DFT results

Crystal, Symmetry, System, Theory, Remark, RPBE activation energy for NH3 dissociation from the gas phase [eV]
MgTi3Co4, "R-3m, rhombohedral", (0001) surface plane, RPBE, "on the Co side of (0001), with the saddle 0.14 eV below the gas", 0.00